Simulation summary

| Crystal | Space group | Theory | Net moment [μB per atom] |
|---|---|---|---|
| Y5Al2Sb | I4/mcm | r2SCAN | 0.2 |
| MoCr3Pd12 | P4/mmm, tetragonal | r2SCAN | 0.0 |
| CaEu2YbAs2O | Immm | r2SCAN | 2.0 |
| Sr3LaZn4 | P4/mmm | r2SCAN | 0.0 |
| Rb2UCl6 | C2/m, monoclinic | r2SCAN+U | 0.2 |
| Li2TiV2S6 | C2/m, monoclinic | r2SCAN | 0.4 |
| (NO2)OsF6 | Cmmm | r2SCAN+rVV10 | 0.0 |
| La2CuSi | P21/m, monoclinic | r2SCAN | 0.1 |
| VPt4 | I4/m, tetragonal | r2SCAN | 0.0 |
| CuF3 | Im-3 | r2SCAN | 0.0 |
| Ti2V2Ni | I4/mmm, tetragonal | r2SCAN | 0.0 |
| BaSr5Ca6 | C2/m, monoclinic | r2SCAN | 0.0 |
| RbCeCo2Cl8 | R-3 | r2SCAN+U+rVV10 | 0.6 |
| KBa2Ni2F9 | R3m | r2SCAN+U | 0.0 |
| Nb3Fe8Ir | P3m1 | r2SCAN | 1.5 |
| Na3TlCe2Se6 | C2/m | r2SCAN+rVV10 | 0.0 |
| Sr2CuCrO3S | P4/nmm, tetragonal | r2SCAN | 0.0 |
| W2CrIr9 | P4/mmm, tetragonal | r2SCAN | 0.2 |
| Zr3PtAl3Si2 | P-62m, hexagonal | r2SCAN | 0.1 |
| UCo2Si2 | I4/mmm, tetragonal | r2SCAN | 0.1 |
| InCrSbO6 | P42nm, tetragonal | r2SCAN+U | 0.2 |
| Ti4V | P-1 | r2SCAN | 0.0 |
| Co2Ga | Pnma, orthorhombic | r2SCAN | 1.0 |
| Fe2Co5Ni | I4/mmm, tetragonal | r2SCAN | 1.9 |